Simulation summary

When LaH2 (space group Pnma) is calculated with PBE, the net magnetization is 0.00 μ_B/atom.
When LiCo₂(PO₄)₂ (space group #5) is calculated with r2SCAN+U, the calculated density is 3.04 g/cm^3 and the energy relative to competing phases is 52 meV atom⁻¹.